Computed values

amorphous oxide of Ga and Zn in the atomic ratio 1:1, O atom (neighbours Zn at 1.90 Å (which has 4 O), Zn at 1.91 Å (4 O), Zn at 1.93 Å (4 O)), non-defective cell, melt-quench realization 6, spectrum broadened by 1 eV, photon energies calibrated using the experimental ZnO peak by r2SCAN with half a core hole (remark: not checked against measurements; a learned potential made the glass) → O K-edge absorption intensity at the top of peak 1 of 5 (as a cross section) 1.01 Mb, absolute height of the 2nd of 5 peaks in the oxygen K-edge absorption spectrum 0.90 Mb, O K-edge absorption cross section at the 3rd of 5 peaks 0.77 Mb, O K-edge XAS peak cross-section (peak 4 of 5) 0.74 Mb, O K-edge XAS peak cross-section (peak 5 of 5) 0.44 Mb